Computed values

[DFT-r2SCAN] Ti4AuInN2 [P-6m2], silicon substituting for indium (Si_{In}), on 1 of 4 sublattice sites: average DOS within approximately ±0.4 eV of the Fermi level = 0.473 states/eV per atom
[DFT-r2SCAN] Co4AsP3S4 [Cm]: enthalpy of mixing ΔH_mix from the Pmn21 end members CoPS and CoAsS = 7.134 meV per atom
[DFT-r2SCAN] Cd3Zn3TeS3Se2 [Cm] (remark: doubtful): directional harmonic mean hole mass ⟨1/mh*⟩⁻¹ = 0.320 mₑ
[DFT (LDA)] BaMg6Al2 [P4/mmm]: average DOS within approximately ±0.4 eV of the Fermi level = 0.454 states/eV per atom
[DFT-r2SCAN] InGa2TeSe2 [P3m1], sulfur substituting for tellurium (S_{Te}) (site 2 of 2), on 1 of 8 sublattice sites: calculated largest gap near EF = 0.668 eV, calculated highest occupied to lowest unoccupied eigenvalue gap = 0.668 eV
[MS1] antiferroelectric NaCN (0 0 1), slab thickness = 14.6 Å: electron affinity (EA) = 2.37 eV
[DFT-r2SCAN] BaCaAu2 (1 1 0) [P4/mmm], slab thickness = 5.3 Å: γ_surf = 0.54 J m-2
[DFT-HSE06] HfB12 [Fm-3m], C substituting for B, 2.08% C: average DOS within approximately ±0.4 eV of the Fermi level = 0.077 states/eV per atom